Q: What does HSE give for Bi substituting for Pt in Sr2TiPtO6 (I4/m) (1 in 4) (remark: doubtful: it includes the strain energy of another functional's geometry)?
A: The substitution energy is 0.5 eV.